DFT results

[mBJ] VF₂ (No. 136), -1% (001) biaxial strain: net moment = 1.0 μB/atom
[PBEsol] L12 Fe₃Pt (No. 221), under 3 GPa pressure: net moment = 2.1 μB/atom; vs expt.: Fe3Pt (Cu3Au type, Pm-3m) at ambient pressure: saturation moment per atom = 2.24 μB (0 K, ordered state)
[PBE] PtPdMn4 (R-3m) (remark: not the ground state): net moment = 2.8 μB/atom
[PBE+U] CsMnP3O9 (P-6c2): net moment = 0.0 μB/atom
[PBE] Fe₅CuSe₆ (No. 148), +1% (0001) biaxial strain: net moment = 0.9 μB/atom
[PBE+U] Li₄Ag₂Mn₂O₇ (No. 5): net moment = 0.5 μB/atom
[PBE] Sr₂HfRuO₆ (No. 87), shear strain of +2.25% between the [110] and [001] directions: net moment = 0.2 μB/atom
[r2SCAN] Li₄VO₄F (No. 9): net moment = 0.0 μB/atom
[LDA] Ag₂GaVTe₄ (No. 82), +3% uniaxial strain parallel to [001]: net moment = 0.2 μB/atom
[PBEsol] MnCoSn₂O₆ (No. 146), -1.2% (0001) biaxial strain: net moment = 0.2 μB/atom
[PBE] CoAl (No. 166), under uniaxial strain of +1.5% in the [112̄0] direction, other dimensions fixed: net moment = 0.3 μB/atom
[PBE+U] Li₂AgNiO₃ (No. 6): net moment = 0.2 μB/atom
[LDA] CoAuSn₄ (No. 12): net moment = 0.1 μB/atom
[WC+SOC] hcp Ni: net moment = 0.6 μB/atom; vs expt.: Ni (fcc, Fm-3m): saturation moment per atom = 0.604 μB (0 K)
[LDA] LaMnPS (P4/nmm), at 12 GPa: net moment = 0.4 μB/atom
[PBEsol] CoFe (No. 65), -2% (001) biaxial strain: net moment = 2.1 μB/atom; vs expt.: unstrained CoFe (ordered CsCl type, Pm-3m): saturation moment per atom = 2.5 μB (298 K, atomically ordered, approximate value)
[WC] CoNiSi (F-43m): net moment = 0.4 μB/atom
[PBEsol] LuCrO3 (Pnma), +1% biaxial strain in the (001) plane (remark: not the ground state): net moment = 0.6 μB/atom
[PBEsol] CoAu₃AgCd₃ (No. 99), -1.6% uniaxial strain parallel to [001]: net moment = 0.2 μB/atom
[AM05] Ti₂VWMn₄ (No. 166): net moment = 0.0 μB/atom
[optB88-vdW] Co2PdPt (P21/m): net moment = 1.0 μB/atom
[PBEsol] LuFeBC (No. 99): net moment = 0.4 μB/atom
[PBE] VC2 (P6/mmm), on the lattice of VB2: net moment = 0.0 μB/atom
[PBEsol] Mn₂Cu₃ (No. 12), +2% (001) biaxial strain: net moment = 1.3 μB/atom
[PBE+U] Cr₅Fe₆AlO₁₆ (No. 8): net moment = 0.0 μB/atom
[PBE] FeCO₃ (No. 167), under 5 GPa pressure: net moment = 0.8 μB/atom
[vdW-DF-cx] Ba₂RuVO₆ (No. 123): net moment = 0.1 μB/atom
[r2SCAN] GdLaPd4 (F-43m), +2% biaxial strain in the (001) plane: net moment = 1.2 μB/atom
[PBE+D3(BJ)] TaReSe₄ (No. 187): net moment = 0.1 μB/atom
[PBE] VNiSi (No. 216), +1.5% (111) biaxial strain: net moment = 0.3 μB/atom
[PBE] WTiV₂O₈ (No. 10), under 8 GPa pressure: net moment = 0.3 μB/atom
[PBE] CaRu₂ZrO₆ (No. 155): net moment = 0.2 μB/atom